Simulation summary

r2SCAN+rVV10 run on pristine Ru(0001), reaction Hf(NO3)4 → HfN4O12* (with its ring open) at a full inhibitor layer of acetylacetone (enol) (bound by Hacac → C5H7O2* + ½ H2; 2.5 per nm²), less one molecule per cell,, in-plane cell area 1.57 nm² (remark: other bonds change too) finished: N–O distance of the forming or breaking bond in the activated complex = 1.67 Å, N–Ru distance of the forming or breaking bond in the activated complex = 1.88 Å, O–Ru distance of the forming or breaking bond in the activated complex = 2.06 Å